Calculated properties

r2SCAN meta-GGA run on InGaZnO4 (amorphous, low density, 5.53 g/cm³), O atom (of those within 4 Å) whose 1s level changes most at an O vacancy (charge 0) (remark: such values missed their lab check; a learned potential made the glass; some sites may ionize in a larger cell; some sites include a lasting rearrangement of the glass) finished: mean absolute nuclear quadrupole coupling constant C_Q of oxygen-17 across 32 sites = 4.38 MHz, min abs(C_Q) of ¹⁷O over 32 sites = 2.08 MHz, largest absolute ¹⁷O NQCC (C_Q) of 32 oxygen sites = 6.20 MHz, 1σ spread in the magnitude of C_Q(¹⁷O) across 32 sites = 0.96 MHz, ¹⁷O C_Q magnitude (mean of the 5 sites with 2 In and 1 Ga neighbors) = 4.84 MHz